α-cristobalite SiO2(101) with 4.9 single silanols per nm², gain peak (mostly the scissor of NH2 bonded to Hf) in the infrared difference spectrum (after less before, reacting groups only, field normal to the surface, 20 cm-1 line width) of the step O-HfCl3* + NH3 → O-HfCl2(NH2)* + HCl (earlier: HfCl4 binds at O-H and loses Cl as HCl), 1.6 nm² cell; r2SCAN+rVV10 (remark: such values missed their lab check in r2SCAN+rVV10; the product may have lower forms); harmonic vibrational frequency: 1537 1/cm